Task: estimate the transition-state theory on r2SCAN+rVV10 (no better than guessing on published processes) result for the initial uptake of bis(cyclopentadienyl)ruthenium after the inhibitor 3-hexyne (100 Pa; a layer with a one-molecule gap in each cell wherever it stays) on bare TiN(100) against amorphous SiO2 terminated by 4.1 OH per nm² (precursor at 10 Pa) (remark: this method missed its lab check on sticking probabilities; first steps on ideal surfaces, not a film's selectivity; one patch of a glass that a learned potential made; the limits are for a further step that takes 1 s or no time; the slab has a lower form; this approach missed its lab check on selectivity; uptake on TiN(100) is rough).
Answer: lower bound on log₁₀(r_TiN(100)/r_SiO2) at 150 °C 6.0, lower bound on log₁₀(r_TiN(100)/r_SiO2) at 250 °C 4.1, lower bound on log₁₀(r_TiN(100)/r_SiO2) at 350 °C 2.8, upper limit of log10 of the uptake rate on TiN(100) over that on SiO2 at 150 °C 9.8, upper limit of log10 of the uptake rate on TiN(100) over that on SiO2 at 250 °C 7.1 and upper limit of log10 of the uptake rate on TiN(100) over that on SiO2 at 350 °C 5.4